Computed values

Q: What does CCSD(T)//ωB97X-D3(BJ) give for gaseous CoCl2(NHMe2) (name: dichloro(dimethylamine)cobalt) (remark: not checked against measurements)?
A: The vertical ionization energy is 9.24 eV, the adiabatic ionization energy is 8.92 eV, the vertical electron affinity is 1.24 eV, the adiabatic electron affinity (the anion is in loosely held pieces) is 1.37 eV and the anion vertical detachment energy (the anion is in loosely held pieces) is 2.92 eV.